In2SeS (space group P3m1), sheet, 2 layers / HSE06@PBE / E_vac − E_CBM: 4.3 eV
Ti2Tl2AsPSe10 (space group Cm, No. 8) / hybrid DFT (HSE06) / calculated E_g^dir: 1.415 eV